Computed values

PET-OMat-S (machine-learned potential) gives Nb5CuAl4 [P4/mmm] (+1.6% biaxial strain in the (110) plane) an atomic volume of 16.7 A^3/atom.
DFT (r2SCAN) predicts that Al₅CsS₈ [C2/m, monoclinic] has an atomic volume of 19.4 A^3/atom.